crystal & case & method & remark & d_P–As (4 nearest As) [Å] \\
\hline
zincblende boron monoarsenide & P_B center, charge state q = 0 & DFT-PBEsol & rough, as its electronic state depends on the k-points & 2.35 \\